trigonal Au3Cd3Sn7 (P3m1) by r2SCAN → mean atomic volume 27.9 Å³/atom